Q: What does DFT (LDA) give for a sheet of In3GaS4 (remark: doubtful)?
A: The E_vac − E_CBM is 4.77 eV.

As measured, Y2O3 (Ia-3) has an electron affinity of 1.84 eV.
Q: What does DFT-PBE give for a (112̄0) slab of A-type Y₂O₃ (space group P3̄m1, no. 164) (7.3 Å film)?
A: The E_vac − E_CBM is 1.60 eV.

Q: What does DFT (LDA) give for an isolated sheet of rhombohedral BiAsSeTe₂ (space group R3m, no. 160) (3 layers) (remark: doubtful)?
A: The E_vac − E_CBM is 4.83 eV.

Task: estimate the DFT-PBE result for the (100) surface of CaSrO4 (space group I422) (4.9 Å film).
Answer: E_vac − E_CBM 1.68 eV